Computed values

Mg2Sc6N (No. 225) by r²SCAN+rVV10 -> atomic volume 21.1 Å³/atom
Ga3AlN3Sb (Cm), +2.4% biaxial strain in the (001) plane, other dimensions held by GGA-PBEsol (remark: without LO-TO splitting) -> highest Γ-point phonon frequency 564 1/cm
VNbC (No. 160) by GGA-PBEsol (remark: doubtful: the cell is unstable against strain in DFT) -> elastic stiffness coefficient c11 344.8 GPa, elastic stiffness coefficient c12 117.9 GPa, elastic stiffness coefficient c13 166.8 GPa, elastic stiffness coefficient c33 301.1 GPa, elastic stiffness coefficient c44 -50.38 GPa
Mg3BN3 (P4/mmm) by LDA -> lowest q = 0 optical phonon frequency ν_opt (minus sign if imaginary) 147.4 1/cm